Compound; Symmetry; System; Method; Remark; Result
MgPt2Al; I4/mmm, no. 139; -; SCAN+rVV10; -; "N(E) within ~0.2 eV of E_F 0.187 states/eV per atom; average v_F 11.97 10⁵ m/s"
TiSn3SSe7; P3m1; -; HSE06+D3(BJ); -; "calculated direct band gap 0.980 eV; hole effective mass (harmonic mean over directions) 0.226 m_0"
CrNi4; I4/m, no. 87; -; LDA; doubtful: it includes the strain energy of another functional's geometry; formation energy from the elements -0.05 eV per atom
CsKTa2O6; Fm-3m, no. 225; -; PBEsol; -; "one-third of the trace of the high-frequency dielectric tensor 5.974; static refractive index n(0) averaged over directions 2.444; double refraction (n_e − n_o) 0.000"
BeZnGe2As4; I-4, no. 82; +4.5% shear strain between [100] and [001]; PET-MAD-S 1.6+D3(BJ) (machine-learned potential); without LO-TO splitting; highest-frequency Γ mode without LO–TO splitting 529 cm⁻¹
Pd4Al3In5; P-43m; -; r²SCAN; -; V/N 20.2 A^3/atom
CsGaTe2; P4_2/m, no. 84; -; vdW-DF3-opt2; -; electron effective mass 0.59 m_0
Rb4SnP2; R-3m; -; r²SCAN-L; -; N(E) within ~0.2 eV of E_F 1.238 states/eV per atom